First-principles data

| crystal | space group | case | method | ρ_calc [g cm⁻³] | average nearest-neighbor distance [Å] | cell parameter a [Å] | unit-cell parameter c [Å] | mean bond length at the P site for 6-fold coordination [Å] | mean bond length at the As site for 6-fold coordination [Å] |
|---|---|---|---|---|---|---|---|---|---|
| ordered AlAs₀.₅P₀.₅ | P6̄m2, #187 | (1,1) superlattice | r²SCAN | 3.903 | 2.560 | 3.660 | 5.862 | 2.548 | 2.595 |